According to r²SCAN on r²SCAN+rVV10 geometries, a freestanding (100)-oriented Hf0.5Zr0.5O2 thin film 6 cation layers thick, cut from the ferroelectric orthorhombic Pca2_1 phase (polar axis c, Hf and Zr in alternating planes, 1×2 cell, bare, doped with 2 Ga for Hf and 1 O vacancy per 51 Å² cell, dopants in the second cation layer at the face with the lower vacuum level before doping) (remark: not checked against measurements; the doped film is only metastable) has an energy of solution per Ga ion, β-Ga2O3 taken up, monoclinic HfO2 given off of 0.501 eV per Ga and a dopant-induced change in the vacuum energy difference across the slab (surface with higher E_vac before doping minus the opposite surface) of -0.05 eV. According to r²SCAN on r²SCAN+rVV10 geometries, a freestanding (0001)-oriented film of wurtzite AlN (P63mc, 7 cation layers thick) (2 × 2, OH⁻ and H⁺ adsorbed on the positive and negative faces respectively, 3 of each per cell, 1 Ga for Al per 33 Å² cell in the outermost cation layer on the negative side) (remark: not checked against measurements) has a solution energy (taking up wurtzite GaN and giving off wurtzite AlN) of -0.033 eV per Ga.